Simulation summary

We ran DFT-r2SCAN on an interstitial Mo atom (Mo_i) in O6 Pb2 Ti1 Zr1 (R3m) (remark: the spin is unsure; a lower state may be missing; this charge state isn't settled) and found that its local magnetic moment on the Mo atom in charge state -1, within its PAW sphere is 0.97 Bohr magnetons.
When a Mo dopant on an Al site (Mo_Al) in Al7 B1 N8 (Cm) (ordered compound, not a random alloy, Wyckoff site 4b, 4 × N at d_avg = 1.90 Å) is calculated with DFT-r2SCAN (remark: the spin is unsure), the local magnetic moment on the Mo atom in charge state -2, within its PAW sphere is 2.20 Bohr magnetons.